Simulation summary

formula & space group & system & theory & remark & semilocal ionization energy [eV] & depth of the conduction band minimum below the vacuum level in semilocal DFT [eV] \\
\hline
MgCO3(100) & Pnma & - & r2SCAN+rVV10 & - & 7.36 & 2.21 \\
MoTiZnBi2O9(010) & Cm & - & r2SCAN+rVV10 & - & 9.28 & 7.38 \\
Ga3AlO6 & Pna21 & (010) surface & r2SCAN+rVV10 & - & 8.30 & 4.62 \\
SnLi2TeO6(110) & Pnn2 & - & r2SCAN+rVV10 & from the mean of two faces 0.4 eV apart & 7.12 & 4.00 \\